Task: estimate the HSE06@PBE result for a 2D sheet of ordered Cd$_{0.5}$Zn$_{0.5}$Cl$_2$ (C2/m) (2 layers).
Answer: calculated smallest direct gap 5.214 eV